[ωB97M-V//r2SCAN+rVV10] amorphous HfO2 with 6.7 OH per nm², reaction O-H* + Ru(tmm)(CO)3 → O-Ru(CO)3(tmm·H)* (Ru(tmm)(CO)3 = tricarbonyl(trimethylenemethane)ruthenium) at a full inhibitor layer of acetylacetone (enol) (bound by Hacac + OH* → C5H7O2* + H2O; 3.3 per nm²), less one molecule per cell,, 1.19 nm² cell (remark: not checked against measurements; a higher saddle may lie on the way; an unconfirmed saddle; one patch of a glass that a learned potential made): transition-state energy relative to the separated reactants = 1.38 eV, ΔE‡ (from the adsorbed state) = 1.96 eV, ΔETS, inhibited minus uninhibited surface, each at its best site = 0.83 eV
[DD-PBE0 on r2SCAN+rVV10 geometries] perovskite SrTiO3 with 1 W for Ti and 1 Sr vacancy in 4 formula units, lowest arrangement found, stress-free, space group P1 (remark: not checked against measurements): calculated Eg = 2.65 eV
[r2SCAN on r2SCAN+rVV10 geometries] bare NiSi(010), in the setting Pnma, whose b is the shortest axis, adsorbed atomic N, coverage 0.89 per nm² (remark: the thin slab distorts; the surface is metastable, as it has a lower form): work function after adsorption = 4.88 eV
[r2SCAN with HSE06 band edges] tetragonal perovskite barium metatitanate, Ni in an interstitial position (Ni_i) (remark: the perfect host is probably unstable at 0 K; not converged with the cell's size; a lower state may be missing; less sure for a partly filled d or f shell; the host's gap is unsure): (+3/+4) charge transition level above the VBM = 0.42 eV, (+3/+4) charge transition level below the CBM = 2.89 eV
[B2GP-PLYP-D3(BJ)//ωB97X-D3(BJ)] gas-phase ion-pair formation e⁻ + RhCp(thf) → RhCp⁻ + THF⁺ + e⁻, thf: tetrahydrofuran (remark: not checked against measurements): thermodynamic threshold (T = 0 K) = 9.55 eV
[r2SCAN+rVV10 with PBEsol's Born charges and ε∞] (111)-stacked superlattice of perovskite-structured SrTiO3 and SrZrO3, period of 3 + 1 cation planes, relaxed to zero stress, P-1, pseudocubic frame with a ≤ b ≤ c, mechanically clamped single-domain response at 0 K (remark: this method missed its lab check; omits the quantum motion that keeps real SrTiO3 non-polar): εr (E ⊥ layers, between ±1 MV/cm) = 128, ΔP⊥ at an out-of-plane field of 1 MV/cm = 11.24 μC/cm2, dielectric energy density under a field of 1 MV/cm applied normal to the layers = 5.37 J/cm³
[r2SCAN] C54-TiSi2 grain boundary (asymmetric, (1 3 -3)/(2 0 -3), 103° misorientation), axes chosen with a < b < c (remark: not checked against measurements): grain boundary energy = 1.09 J m-2
[r2SCAN+rVV10] fluorine-doped silicate glass (SiOF) with 7 at% F (Si36F8O68 supercell), one HCl molecule, static, min.-energy site, 1 cell, d(center–nearest atom) = 3.05 Å in pristine glass, min. contact d(H···O) = 2.02 Å (remark: the glass is a bond-switching model): Bader charge q_mol of the molecule = 0.00 e, bond distance within the molecule = 1.289 Å, maximum atomic displacement of the glass = 0.08 Å, strain energy stored in the glass = 0.03 eV
[LAK with a full core hole on r2SCAN geometries] InGaZnO4 in the amorphous phase, O atom (neighbours Zn at 1.95 Å (which has 4 O), Zn at 1.97 Å (4 O), In at 2.14 Å (6 O), In at 2.28 Å (6 O)), no defects, quench #2, broadening = 1 eV, energy calibrated to expt. ZnO peak (remark: not checked against measurements; a learned potential made the glass): O K-edge absorption cross section at the 1st of 2 peaks = 0.72 Mb, X-ray absorption cross-section σ at the 2nd of 2 O K-edge peaks = 1.09 Mb
[ωB97M-V//ωB97X-D3(BJ)] gas-phase dissociative ionization e⁻ + SiCl(NMe2)2 → Si(NMe2)2 + Cl⁺ + 2 e⁻ (remark: not checked against measurements): thermodynamic threshold (T = 0 K) = 15.79 eV
[harmonic transition-state theory on RPBE//rev-vdW-DF2] reaction chd* → cyclo[CH2CHCHCHCHCH]* + H* on Ru(0001) precovered with 9.8 O per nm², 1.02 nm² cell, chd: 1,3-cyclohexadiene (remark: an adsorbed state may be short-lived): log10 kb (s⁻¹ per site, unit coverages) at 300 °C = 8.3
[PBEsol] anatase-phase TiO2 with 1 Ti replaced by In and 1 O replaced by Cl in a cell of 8 formula units, most stable ordering identified (Cm), optimized at zero stress (remark: not checked against measurements; functionals give different forms of the anatase cell; its symmetry isn't settled): calculated Eg = 2.52 eV
[RPBE//rev-vdW-DF2] adsorbed layer of CH3C on Si-terminated CoSi2(111), simulation cell of 1.12 nm² in the surface plane (remark: not checked against measurements; lies above a mixture of thinner and denser layers in rev-vdW-DF2): E_f per adsorbate at 1.8 nm⁻² (average, referenced to CH4(g) and H2(g)) = 3.00 eV
[HSE06] Mo-for-S substitution in a freestanding 2H-phase MoS2 monolayer: favoured charge state q for EF in the middle of the gap = 0.00 e, upper limit of the stable charge-state range = 1 e, most negative stable charge state = -1 e
[r2SCAN with HSE06 band edges] beta-trisilicon tetranitride in P63/m, S-for-N substitution (SN), Wyckoff 2c, CN = 3 (Si), d_avg = 1.73 Å (remark: such peaks were too low in GaN; this method missed its lab check on levels): PL peak position for radiative hole capture by the -1 charge state = 2.67 eV
[HSE06-D3//r2SCAN+rVV10] HfCp(NMe2)3 adsorbed on Si0.5Ge0.5(100)-(2×1), with one H on each dimer atom, intact molecule, surface coverage 0.82 nm^-2 (remark: not checked against measurements; one random arrangement of the alloy): adsorption energy (negative if bound) = -0.82 eV